EAM (force field) run on L12 Pt3Ag (space group Pm-3m), +0.75% uniaxial strain along [111] finished: E_strain = 0.582 meV atom⁻¹, uniaxial normal stress (compression negative) = 1.627 GPa
r²SCAN run on Pb4Se3Te3Zn2 (space group C2/m), at 6 GPa finished: volume per atom = 25.8 Å3/atom
SevenNet-l3i5 (machine-learned potential) run on AgSe2Tm (space group R-3m) (remark: doubtful: it relaxed to a cell whose proportions differ from the given one's by over 8%) finished: G_Hill = 14.92 GPa, Young's modulus E in the Hill approximation = 41.18 GPa, elastic stiffness coefficient c11 = 101.3 GPa, elastic stiffness coefficient c12 = 46.69 GPa, elastic stiffness coefficient c13 = 42.88 GPa, elastic stiffness coefficient c33 = 64.03 GPa
PET-OMat-S+D3(BJ) (machine-learned potential) run on CaWO4 (space group I41/a), +6.75% shear strain between [110] and [001] finished: E_strain = 4.180 meV atom⁻¹, tangential stress = 1.426 GPa
HSE06 run on BTe (space group Fmm2), +3.38% shear strain between [010] and [100] (remark: doubtful) finished: electron effective mass m* = 0.36 m0
GFN1-xTB (tight binding) run on MgPb3Se2Te2 (space group R3m) finished: volume per atom = 26.2 Å3/atom
PBEsol run on FePt5Zn4 (space group P4/mmm) finished: lowest Γ-point phonon frequency excluding acoustic modes (imaginary reported as negative) = 42.71 1/cm
MS1 run on Br2IRb (space group R-3m), -1.2% uniaxial strain along [0001] finished: electron effective mass m* = 0.98 m0